Calculated properties

r2SCAN+rVV10 gives wurtzite GaN with Mg on 16.7% of the cation sites and Ge on 16.7% of the cation sites (stress-free, one quasi-random Ga32Mg8Ge8N48 cell) a mean Born effective charge of gallium at right angles to the c axis of 2.64 e, a mean Z*$_{33}$ of Ga (3 ∥ c) of 2.76 e, a mean Born effective charge of magnesium at right angles to the c axis of 1.86 e, a mean Z*$_{33}$ of Mg (3 ∥ c) of 2.00 e, a mean Born effective charge of germanium at right angles to the c axis of 3.10 e and a mean Z*$_{33}$ of Ge (3 ∥ c) of 3.22 e. r2SCAN+rVV10 predicts that GaN (wurtzite), Mg content 8.33% and Zr content 8.33% of cation sites ((0001) film at +2% biaxial strain, one quasi-random Ga40Mg4Zr4N48 cell) has a mean Born effective charge of gallium at right angles to the c axis of 2.69 e, a mean Z*$_{33}$ of Ga (3 ∥ c) of 2.81 e, a mean Born effective charge of magnesium at right angles to the c axis of 1.88 e, a mean Z*$_{33}$ of Mg (3 ∥ c) of 2.12 e, a mean Born effective charge of zirconium at right angles to the c axis of 3.79 e and a mean Z*$_{33}$ of Zr (3 ∥ c) of 4.40 e. r2SCAN+rVV10 predicts that Ga-doped m-Hf$_{0.5}$Zr$_{0.5}$O$_2$ (P21/c), 12.5 cat% Ga, with 3.12% compensating O vacancies (clamped to the polar phase's (111) plane at 0% biaxial strain, in its own lowest orientation, one quasi-random Hf14Zr14Ga4O62 cell) (remark: the monoclinic phase is strongly distorted) has a mean BEC of Ga of 3.47 e, a mean BEC of Hf of 5.14 e, a mean BEC of Zr of 5.21 e and a mean BEC of O of -2.56 e. r2SCAN+rVV10 gives monoclinic (P21/c) ZrO2 with Ga on 12.5% of the cation sites and compensating vacancies on 3.12% of the O sites (clamped to the polar phase's (001) plane at 0% biaxial strain, in its own lowest orientation, one quasi-random Zr28Ga4O62 cell) a mean BEC of Ga of 3.60 e, a mean BEC of Zr of 5.22 e and a mean BEC of O of -2.59 e. r2SCAN+rVV10 gives w-GaN:La with La at 33.3% of cation sites ((0001) film at -3% biaxial strain, one quasi-random Ga32La16N48 cell) a mean Born effective charge of gallium at right angles to the c axis of 2.69 e, a mean Z*$_{33}$ of Ga (3 ∥ c) of 2.82 e, a mean Born effective charge of lanthanum at right angles to the c axis of 3.90 e, a mean Z*$_{33}$ of La (3 ∥ c) of 4.16 e, a mean Born effective charge of nitrogen at right angles to the c axis of -3.09 e and a mean Z*$_{33}$ of N (3 ∥ c) of -3.27 e. r2SCAN+rVV10 gives GaN (wurtzite), Zn content 4.17% and Hf content 4.17% of cation sites (stress-free, one quasi-random Ga44Zn2Hf2N48 cell) a mean Born effective charge of gallium at right angles to the c axis of 2.65 e, a mean Z*$_{33}$ of Ga (3 ∥ c) of 2.79 e, a mean Born effective charge of zinc at right angles to the c axis of 1.90 e, a mean Z*$_{33}$ of Zn (3 ∥ c) of 1.99 e, a mean Born effective charge of hafnium at right angles to the c axis of 3.38 e and a mean Z*$_{33}$ of Hf (3 ∥ c) of 3.95 e. r2SCAN+rVV10 predicts that w-GaN:Dy with Dy at 16.7% of cation sites (stress-free, one quasi-random Ga40Dy8N48 cell) has a mean Born effective charge of gallium at right angles to the c axis of 2.68 e, a mean Z*$_{33}$ of Ga (3 ∥ c) of 2.78 e, a mean Born effective charge of dysprosium at right angles to the c axis of 3.11 e, a mean Z*$_{33}$ of Dy (3 ∥ c) of 3.42 e, a mean Born effective charge of nitrogen at right angles to the c axis of -2.75 e and a mean Z*$_{33}$ of N (3 ∥ c) of -2.89 e. r2SCAN+rVV10 gives wurtzite GaN with Zn on 16.7% of the cation sites and Si on 16.7% of the cation sites ((0001) film at -2% biaxial strain, one quasi-random Ga32Zn8Si8N48 cell) a mean Born effective charge of gallium at right angles to the c axis of 2.64 e, a mean Z*$_{33}$ of Ga (3 ∥ c) of 2.79 e, a mean Born effective charge of zinc at right angles to the c axis of 1.82 e, a mean Z*$_{33}$ of Zn (3 ∥ c) of 1.99 e, a mean Born effective charge of silicon at right angles to the c axis of 3.17 e and a mean Z*$_{33}$ of Si (3 ∥ c) of 3.30 e.